DFT (r2SCAN) gives Ni<sub>6</sub>Se<sub>2</sub>Sn (I4mm) a plasma energy of 2.34 eV, an rms electron group velocity at E<sub>F</sub> of 2.43 ×10⁵ m/s, a product of electrical resistivity ρ and carrier mean free path λ of 24.1 ×10⁻¹⁶ Ω m², a minimum plasma frequency of 1.19 eV, a maximum plasma frequency of 2.74 eV and an electrical resistivity times electron mean free path (ρ·λ) for transport along the best axis of 17.8 ×10⁻¹⁶ Ω m².
r2SCAN shifted to the HSE06 gap predicts that O<sub>6</sub>OsScSr (P312) has a long-wavelength limit of the optical refractive index n<sub>∞</sub> of 2.75, an ε<sub>inf</sub> of 7.55, a refractive index n (λ = 589 nm) of 0.95, a long-wavelength birefringence of 0.644, a birefringence at 589 nm of 1.689 and an energy at which direct absorption first reaches 1 per micrometre of 1.40 eV.
r2SCAN+U shifted to the HSE06 gap gives FeO<sub>6</sub>Sr<sub>3</sub>Y (R-3c) a long-wavelength limit of the optical refractive index n<sub>∞</sub> of 1.95, an ε<sub>inf</sub> of 3.82, a refractive index n (λ = 589 nm) of 2.00, a long-wavelength birefringence of 0.079, a birefringence at 589 nm of 0.090 and an Abbe number (ν<sub>d</sub>) of 26.
DFT (r2SCAN) predicts that As<sub>2</sub>Cs<sub>3</sub>EuO<sub>8</sub> (P2<sub>1</sub>/m) has a 4s orbital population per As atom (occupied states) of 0.5, an As 4s-band center vs. VBM (occupied states) of -7.95 eV, a 4p orbital population per As atom (occupied states) of 1.2, an As 4p-band center vs. VBM (occupied states) of -4.27 eV, a 2p orbital population per O atom (occupied states) of 5.0 and an O 2p-band center vs. VBM (occupied states) of -1.94 eV.
DFT (r2SCAN) gives Al<sub>3</sub>F<sub>12</sub>K<sub>2</sub>Li (R-3m) a ΔE(VB1–VB2) of 0.00 eV.
DFT (r2SCAN) gives AlCMnMo (P-3m1) a plasma energy of 3.72 eV, an rms electron group velocity at E<sub>F</sub> of 4.45 ×10⁵ m/s, a product of electrical resistivity ρ and carrier mean free path λ of 18.1 ×10⁻¹⁶ Ω m², a minimum plasma frequency of 0.75 eV, a maximum plasma frequency of 4.53 eV and an electrical resistivity times electron mean free path (ρ·λ) for transport along the best axis of 12.3 ×10⁻¹⁶ Ω m².
r2SCAN+U predicts that Br<sub>4</sub>Cl<sub>2</sub>In<sub>2</sub>U (C2/m) has a hole mass m<sub>h</sub> at 3 degrees from [10−1] of 3.0 m_0, a hole effective mass at 28° from the c* axis of 5.2 m_0 and an effective hole mass parallel to b of 6.5 m_0.
DFT (r2SCAN) predicts that Ga<sub>4</sub>La<sub>3</sub>Pd<sub>4</sub> (Immm) has an absorption cross section per particle volume (C<sub>abs</sub>/V) for a small sphere immersed in water, 400 to 700 nm of 26 μm²/μm³ and an absorption cross section per particle volume (C<sub>abs</sub>/V) for a small sphere immersed in water, 700 to 1350 nm of 6.0 μm²/μm³.
r2SCAN+rVV10 gives C<sub>9</sub>H<sub>11</sub>IO<sub>3</sub> (P-1) an energy above the hull (EAH) of 197 meV atom⁻¹, a cohesive energy (E<sub>coh</sub>) of 4.66 eV/atom, a ρ of 2.07 g cm⁻³ and a SOC-corrected formation energy of -0.279 eV/atom.
DFT (r2SCAN) gives In<sub>5</sub>Mg (Cmmm) an In-5s N(E<sub>F</sub>) per eV per In atom of 0.14 and an In-5p N(E<sub>F</sub>) per eV per In atom of 0.31.
hybrid DFT (HSE06) predicts that CoGaNd<sub>3</sub>S<sub>7</sub> (P6<sub>3</sub>) (remark: 4f levels left out) has a theoretical band-gap energy of 2.04 eV.
DFT (r2SCAN) gives Co<sub>3</sub>IrPt<sub>4</sub> (Pmma) a cell volume per atom of 13.8 Å^3/atom.
r2SCAN+rVV10 shifted to the HSE06 gap gives In<sub>2</sub>Mg<sub>2</sub>SSe<sub>4</sub> (P-3m1) a theoretical onset–gap separation (E<sub>onset</sub> − E<sub>gap</sub>) of 0.45 eV, an energy at which direct absorption first reaches 10 per micrometre of 3.17 eV, an absorption coefficient at 589 nm from direct transitions of 0.94 per μm and an ideal solar cell efficiency for a 0.5 μm thick absorber with direct absorption only of 20.0 %.
DFT (r2SCAN) gives SbTi<sub>2</sub>V (P4<sub>2</sub>/mmc) an enthalpy of formation of -0.38 eV/atom.
r2SCAN shifted to the HSE06 gap predicts that Hf<sub>7</sub>O<sub>16</sub>Ti (P-1) has an energy at which direct absorption first reaches 1 per micrometre of 4.65 eV, a theoretical onset–gap separation (E<sub>onset</sub> − E<sub>gap</sub>) of 0.08 eV, an energy at which direct absorption first reaches 10 per micrometre of 5.14 eV, an absorption coefficient at 589 nm from direct transitions of 0.00 per μm and an ideal solar cell efficiency for a 0.5 μm thick absorber with direct absorption only of 0.0 %.
r2SCAN+rVV10 predicts that Cu<sub>2</sub>HgSSiTe<sub>3</sub> (Cm) has an electron effective mass m<sub>n</sub>* (density of states) of 0.18 m_0, an effective conduction band density of states (300 K) of 2e+18 cm⁻³, a gap to the next-higher conduction band of 1.63 eV, a hole effective mass m<sub>h</sub>* of 0.34 m_0, a valence band DOS mass of 0.60 m_0 and a 300 K effective density of valence-band states N<sub>V</sub> of 1.2e+19 cm⁻³.